{"formula": "Sr4CoMn2O9", "sg": "P1, #1", "xc": "r2SCAN+U", "mean vibrational wavenumber of the Sr sublattice [cm⁻¹]": 142, "mean vibrational wavenumber of the Co sublattice [cm⁻¹]": 169, "mean vibrational wavenumber of the Mn sublattice [cm⁻¹]": 349, "mean vibrational wavenumber of the O sublattice [cm⁻¹]": 402}
{"formula": "Fe(AsF3)2(AsF6)2", "sg": "P2_1/c, #14", "xc": "r2SCAN+U+rVV10 and HSE06", "ε∞": 2.11, "ionic dielectric constant": 2.83, "real part of the refractive index": 1.45, "optical anisotropy Δn": 0.006, "R (below Eg)": 0.034, "electronic polarisability [Å³ per formula unit]": 20.2}
{"formula": "TaRuP", "sg": "Pnma, #62", "xc": "r2SCAN meta-GGA", "average volume per atom [Å³ per atom]": 13.9}
{"formula": "LiCrBr4", "sg": "P2/m, #10", "xc": "r2SCAN+U+rVV10", "average on-site force constant of Li [N/m]": 29, "average on-site force constant of Cr [N/m]": 178, "average on-site force constant of Br [N/m]": 79}
{"formula": "orthorhombic BaGe2", "case": "at 300 K", "xc": "r2SCAN meta-GGA", "force from third-order IFCs as % of that from second-order IFCs at classical thermal displacements": 20, "4ph percentage of the scattering rate of heat-carrying modes": 11, "tunnelling contribution as a percentage of thermal conductivity": 10}
{"formula": "Ca2NiPtO6", "sg": "P2_1/c, #14", "xc": "r2SCAN+U", "Ca a-axis RMS displacement at 298 K [Å]": 0.088, "RMS atomic displacement (Ca, b axis, 298 K) [Å]": 0.083, "root mean square atomic displacement (Ca, ∥ c, 298 K) [Å]": 0.089, "Ni a-axis RMS displacement at 298 K [Å]": 0.071, "RMS atomic displacement (Ni, b axis, 298 K) [Å]": 0.070, "root mean square atomic displacement (Ni, ∥ c, 298 K) [Å]": 0.068}
{"formula": "tetragonal SrMoO4", "case": "holes in the valence band", "xc": "r2SCAN + SOC", "S at carrier concentration 1e+18 cm⁻³ and T = 600 K [μV/K]": 817, "S at carrier concentration 1e+19 cm⁻³ and T = 600 K [μV/K]": 619, "S at carrier concentration 1e+20 cm⁻³ and T = 600 K [μV/K]": 421, "S at carrier concentration 1e+21 cm⁻³ and T = 600 K [μV/K]": 226}
{"formula": "YRhSi", "sg": "Pnma, #62", "xc": "r2SCAN meta-GGA", "λe-ph": 0.39, "relative contribution of the three lowest phonon branches to λ [%]": 23, "critical temperature for superconductivity [K]": 0.26, "Tc (anisotropic) [K]": 0.30, "Tc (McMillan) [K]": 0.30, "Allen–Dynes Tc [K]": 0.30}
{"formula": "RbPrS2", "sg": "R-3m", "xc": "r2SCAN+rVV10", "one-dimensional rms displacement of Rb atoms at 0 K [Å]": 0.051, "one-dimensional rms displacement of Pr atoms at 0 K [Å]": 0.037, "one-dimensional rms displacement of S atoms at 0 K [Å]": 0.053}
{"formula": "CaYBiSe4", "sg": "P2/m", "xc": "HSE06 + SOC", "S_undoped(900 K) with DOS scattering [μV/K]": -440}
{"formula": "CaTi4O8", "sg": "P-1, #2", "xc": "r2SCAN+U", "average on-site force constant of Ca [N/m]": 116, "average on-site force constant of Ti [N/m]": 327, "average on-site force constant of O [N/m]": 201}
{"formula": "β-AuSe", "case": "holes in the valence band", "xc": "r2SCAN + SOC", "remark": "The undoped crystal's own electrons and holes change the coefficient by 10 μV/K or more up to 10²⁰ per cm³ at 300 K, up to 10²⁰ at 600 K and up to 10²⁰ at 900 K, and the second set's often at heavier doping and lower temperature too. Those values, of which some even have their sign reversed, hang on the overlap, and on giving electrons and holes the same relaxation time. r2SCAN can close a real gap. HSE06 gives these bands a gap of 0.15 eV", "S at carrier concentration 1e+18 cm⁻³ and T = 300 K [μV/K]": -24, "S at carrier concentration 1e+19 cm⁻³ and T = 300 K [μV/K]": -14, "S at carrier concentration 1e+20 cm⁻³ and T = 300 K [μV/K]": 62, "S at carrier concentration 1e+21 cm⁻³ and T = 300 K [μV/K]": 38}
{"formula": "PbCuP2O7", "sg": "P2_1/c, #14", "xc": "r2SCAN meta-GGA", "average on-site force constant of Pb [N/m]": 79, "average on-site force constant of Cu [N/m]": 196, "average on-site force constant of P [N/m]": 975, "average on-site force constant of O [N/m]": 344}
{"formula": "Zr3GaO", "sg": "Cmcm, #63", "xc": "r2SCAN meta-GGA", "ω_max [cm⁻¹]": 439, "phonon band center [cm⁻¹]": 213, "ΘD from the first moment of the phonon DOS [K]": 409, "maximum phonon gap width Δω_max [cm⁻¹]": 117, "zero-point vibrational energy (ZPVE) [meV per atom]": 39.7, "constant-volume specific heat (Cv, 298 K) [J/(g K)]": 0.314}
{"formula": "Rb2AgNbS4", "sg": "Fddd, #70", "xc": "r2SCAN+rVV10", "Nb–S nearest-neighbor distance [Å]": 2.29, "Ag–S nearest-neighbor distance [Å]": 2.54, "Rb–S nearest-neighbor distance [Å]": 3.42}
{"formula": "GaAl2Te3", "sg": "C2/m, #12", "xc": "r2SCAN + SOC", "undoped Seebeck coefficient at 900 K [μV/K]": -223}